{"compound": "MnB₂S₄O₁₆", "space_group": "P2₁/c, monoclinic", "method": "HSE", "max abs(m) in Mn atomic spheres [μB]": 4.30}
{"compound": "CaAgScTe3", "space_group": "P21/m", "method": "r2SCAN+rVV10", "mean atoms-in-molecules (AIM) basin volume for Ag [Å³]": 20.4, "mean atoms-in-molecules (AIM) basin volume for Ca [Å³]": 15.1, "mean atoms-in-molecules (AIM) basin volume for Sc [Å³]": 11.8, "mean atoms-in-molecules (AIM) basin volume for Te [Å³]": 39.6}
{"compound": "LaAu4Si2", "space_group": "Cmmm", "method": "r²SCAN", "closest Si–Si contact distance [Å]": 2.42, "nearest-neighbour Au–Si distance [Å]": 2.50, "nearest-neighbour La–Au distance [Å]": 3.26}
{"compound": "La2RhSi", "space_group": "P21/m", "method": "r²SCAN", "unscreened intraband plasma energy [eV]": 2.53, "lowest unscreened intraband plasma energy over electric-field directions [eV]": 2.03, "lowest plasmon frequency [eV]": 12.31, "total solar absorptance of an opaque surface [%]": 49, "luminous transmittance of a 10 nm thick film [%]": 28, "spectral width of the indefinite-permittivity range [eV]": 0.00}